{"compound": "InBiTe₂", "space_group": "R3m", "system": "(112̄0) face, 13.1 Å film", "method": "TASK", "VBM depth below vacuum [eV]": 4.52}
{"compound": "SrRhGa", "space_group": "P4/nmm", "system": "(100) face, 8.7 Å film", "method": "DFT-r2SCAN", "WF [eV]": 3.03}
{"compound": "Mg2Sc6C", "space_group": "Fm-3m", "system": "neutral N interstitial, 36-atom cell, from the pure elements", "method": "PET-OMat-S (machine-learned potential)", "formation enthalpy [eV]": -4.15}
{"compound": "AgAu₃Hg₂O₈", "space_group": "P1̄", "method": "DFT-r2SCAN", "hole effective mass (harmonic mean over directions) [m_0]": 2.564, "excess enthalpy over a mechanical mixture of I41/a Ag₂HgO₄ and I41/a Au₂HgO₄ [meV per atom]": -3.831}